Calculations on Li6NBr3 [I4/m] (uniaxial [100] strain of -1.5%) with GGA-PBE (remark: doubtful) yield a hole mass (harmonic mean over directions) of 2.356 m_e.